With r2SCAN+rVV10, we obtain for a surface Mo atom (bonded to 10 Mo, and to Cl of the adsorbate; level with the adsorbate-free surface's top heavy atom; one of 10 alike) beside reacted WCl6 (split into Cl2W (on Mo) and 4 × Cl (on Mo)) on bare Mo(110) (coverage 0.89 per nm²) (remark: other products may be lower) a shortest bond length Mo-Mo of 2.62 Å, a longest bond length Mo-Mo of 3.18 Å and a bond length Mo-Cl (to the adsorbate) of 2.45 Å.